{"compound": "N on Te's site beside N on Te's site in the same plane in free-standing monolayer 2H-MoTe2", "method": "r2SCAN+rVV10 + spin-orbit coupling", "remark": "such values missed their lab check", "transition level above valence band (-1/-2) [eV]": 1.31, "transition level below conduction band (-1/-2) [eV]": -0.28, "transition level relative to the vacuum level (-1/-2) [eV]": -3.63}